Computed values

| compound | system | theory | remark | core-level Ga 2p binding-energy shift (relative to its element's mean in the defect-free film) [eV] |
|---|---|---|---|---|
| amorphous GaZnO_x (Ga/Zn = 5/1) | Ga atom (neighbours O at 1.91, 1.92, 1.92, 1.94 and 2.07 Å; nearest metal Ga at 2.78 Å), defect-free, quenched sample 6 | HSE06 ΔSCF on r²SCAN geometries | not checked against measurements; a learned potential made the glass | -0.04 |
| amorphous InGaO_x (In/Ga = 1/5) | Ga atom (with a share of the trapped electrons; neighbours O at 1.90, 1.91 and 1.92 Å; H at 2.17 Å; nearest metal Ga at 2.38 Å; 1.44 Å from the defect) at an O vacancy holding one H (charge -1; as H on metal; the missing O was bonded to 1 In and 2 Ga; nearest metals Ga at 1.4 Å, Ga at 1.6 Å, In at 2.4 Å, Ga at 2.8 Å and Ga at 3.4 Å) | HSE06 ΔSCF on r²SCAN geometries | not checked against measurements; a learned potential made the glass; metals trap two of the electrons, and in HSE06 such forms are almost never as stable as charge +1; without the cell's charged background, about 0.2 eV higher per unit of positive charge | -0.62 |
| Ga2O3 (amorphous) | Ga atom (with a share of the trapped electrons; neighbours O at 1.87, 1.88 and 1.91 Å; nearest metal Ga at 2.40 Å; 3.31 Å from the defect) at interstitial H (charge -1; as a hydroxyl; nearest metals Ga at 2.3 Å, Ga at 2.3 Å, Ga at 2.4 Å, Ga at 2.5 Å and Ga at 2.9 Å) | LAK ΔSCF on r²SCAN geometries | not checked against measurements; a learned potential made the glass; metals trap two of the electrons; includes a lasting rearrangement of the glass; without the cell's charged background, about 0.2 eV higher per unit of positive charge | -0.58 |